Computed values

At the LAK ΔSCF on r2SCAN geometries level, an O atom (neighbours Ga at 1.96 Å (which has 4 O), Zn at 2.04 Å (4 O), Zn at 2.05 Å (4 O), In at 2.12 Å (5 O); 2.32 Å from the defect) at an O vacancy (charge +2; the missing O was bonded to 2 In and 1 Zn; nearest metals Zn at 2.0 Å, In at 2.5 Å, In at 2.6 Å, Zn at 2.8 Å and Zn at 3.0 Å) in non-crystalline InGaZnO4 formed by cooling at 270 kelvin per picosecond (remark: not checked against measurements; a learned potential made the glass; includes a lasting rearrangement of the glass; without the cell's charged background, about 0.2 eV higher per unit of positive charge) shows an O 1s core-level shift (CLS) from the mean O binding energy in the pristine film of 0.76 eV.
At the PBEsol ΔSCF on r2SCAN geometries level, the (Sn_Si–As_Si) defect complex in α-quartz silica (charge +1, atom: O with 1 As at 1.67 Å and 1 Sn at 2.00 Å, 1.7 Å from the defect) (remark: such values missed their lab check) shows an O 1s binding energy shift with respect to the pristine bulk of 1.40 eV.
According to HSE06 ΔSCF, an O atom (bonded to 1 H at 0.97 Å, 2 Hf at 2.21 to 2.26 Å and 1 Zr at 2.39 Å; bonded to the added H; 3.2 Å into the orthorhombic Hf0.5Zr0.5O2 from the interface) at interstitial H (charge +1; 4.0 Å into the orthorhombic Hf0.5Zr0.5O2 from the interface) in a stack of amorphous SiO2 with an orthorhombic Hf0.5Zr0.5O2(100) overlayer (remark: atoms' shifts narrowly missed their lab check; one small model of the interface; the alloy is an ordered stand-in) has a change in the same atom's O 1s binding energy on introducing the defect of 2.17 eV.
At the PBEsol ΔSCF on r2SCAN geometries level, the (H_i–N_O) defect complex in monoclinic hafnium oxide (charge 0, on the O site with 3 Hf at 2.04 to 2.14 Å, atom: O with 4 Hf at 2.12 to 2.28 Å and 1 N at 2.58 Å, 2.6 Å from the defect) (remark: such values missed their lab check) shows an O 1s XPS chemical shift vs. the equivalent site in the defect-free crystal of -0.15 eV and an O 1s binding energy minus its site-averaged value in the defect-free lattice of 0.09 eV.